According to r2SCAN+rVV10, single Na atom on free-standing monolayer 1H-WSe₂ with a V_WSe3 vacancy complex (one W and three neighbouring Se, cut from the upper face) (where it lands from above) has a Bader partial charge of sodium of 0.87 e, a m_Hirshfeld(Na) of 0.01 μB, a spin moment of the whole cell (N↑ − N↓) of 1 μB, a minimum Na–Se distance of 3.04 Å and a minimum Na–W distance of 3.27 Å.
At the r2SCAN level, Na on Ta's site in amorphous Ta50N32O18 (mean over sites) (remark: a learned potential made the glass) shows a Bader partial charge of sodium of 0.80 e, a Bader volume of Na of 6.6 Å³, a μ(Na) of 0.0 μB and a shortest Na–X distance (X = any atom) of 2.16 Å.
At the r2SCAN level, Na_i in amorphous Ta₂O₅ (charge +1, mean over cells) (remark: a learned potential made the glass) shows a Bader charge of Na at the highest-energy point of the migration path of 0.87 e, a M_tot (migration transition state) of 0 μB, a NN distance of Na (migration transition state, TS) of 2.08 Å and a saddle-point strain energy of the amorphous network during migration of 0.81 eV.
At the r2SCAN level, an extra Na atom in amorphous MgAl2O4 (charge +1, mean over cells) (remark: a learned potential made the glass) shows a Q_Bader(Na) at the initial minimum of the migration path of 0.88 e, a total magnetic moment in the initial state of migration of 0 μB, a minimum Na–neighbour separation at the beginning of the migration path of 2.25 Å and a strain energy of the amorphous host at the initial state of the hop of 0.64 eV.
According to r2SCAN+rVV10, Na (single atom) / free-standing pristine 1L 1T-PtSe₂ (where it lands) has a Bader partial charge of sodium of 0.87 e and a minimum Na–Se distance of 2.89 Å.
According to r2SCAN (VASP), interstitial Na at the I3 (T2) stacking fault on (0001) in Si [P63/mmc] (charge +1) has a Bader charge of Na at the lowest-energy site in or adjacent to the fault of 0.8 e, a minimum Na–Si separation for the most stable site at or adjacent to the fault of 2.617 Å, a net atomic charge of Na from Bader analysis, far from the fault of 0.8 e and a shortest Na–Si bond length far from the fault of 2.618 Å.
At the r2SCAN level, Na_i in amorphous TeO₂ (charge +1, mean over cells) (remark: a learned potential made the glass) shows a Bader charge of Na at the highest-energy point of the migration path of 0.87 e, a M_tot (migration transition state) of 0 μB, a NN distance of Na (migration transition state, TS) of 2.19 Å and a saddle-point strain energy of the amorphous network during migration of 1.04 eV.
At the r2SCAN level, Na_i in amorphous CaMgSi₂O₆ (charge 0, mean over cells) (remark: a learned potential made the glass; charge or spin leaves the guest in some cells) shows a Bader charge of Na at the highest-energy point of the migration path of 0.85 e, a M_tot (migration transition state) of 1 μB, a NN distance of Na (migration transition state, TS) of 2.14 Å and a saddle-point strain energy of the amorphous network during migration of 3.57 eV.